{"compound": "berlinite aluminum orthophosphate", "space_group": "No. 152", "method": "DFT-HSE06", "computed band gap [eV]": 7.62, "measured": "AlPO4 (phase not stated): optical gap 8.1 eV"}
{"compound": "PuOF₂", "space_group": "No. 194", "method": "r2SCAN+rVV10", "largest atomic moment [μB]": 3.57, "magnetisation [T]": 0.99, "lead of parallel spins over the best other order [meV per magnetic atom]": 2}
{"compound": "Li2Y3CuGe3", "space_group": "R3m", "method": "DFT-r2SCAN", "volume [Å³/atom]": 20.0}
{"compound": "Li4Ti3O8", "space_group": "F222", "method": "DFT-r2SCAN", "net moment [μB/atom]": 0.00}
{"compound": "RbCu₂VO₅", "space_group": "No. 99", "method": "a study of an altermagnet's splitting in HSE06 (with r2SCAN's k-mesh correction)", "mean altermagnetic splitting in HSE06 [eV]": 0.150}
{"compound": "Rb₂SiTe₃", "space_group": "No. 12", "method": "DFT-r2SCAN", "density [g/cm³]": 3.82, "cohesive energy [eV/atom]": 2.97}
{"compound": "CuHgSBr", "space_group": "No. 51", "method": "HSE06+D3", "energy of formation [eV/atom]": -0.38}
{"compound": "NaNiFeF₆", "space_group": "No. 146", "method": "DFT-PBE", "energy of formation [eV/atom]": -2.16}
{"compound": "TaVC₂", "space_group": "No. 194", "method": "DFT-r2SCAN", "net moment [μB/atom]": 0.00}
{"compound": "ZnMnF₄", "space_group": "No. 109", "method": "a study of an altermagnet's splitting in HSE06 (with r2SCAN+U's k-mesh correction)", "mean altermagnetic splitting in HSE06 [eV]": 0.064}
{"compound": "manganese(III) oxide hydroxide", "space_group": "No. 4", "method": "DFT-r2SCAN", "largest atomic moment [μB]": 3.22, "magnetisation [T]": 0.00, "lead of parallel spins over the best other order [meV per magnetic atom]": -10}
{"compound": "Sc₂ON", "space_group": "No. 141", "method": "DFT-r2SCAN", "density [g/cm³]": 4.46, "cohesive energy [eV/atom]": 6.68, "states at Fermi level [per eV per atom]": 0.26}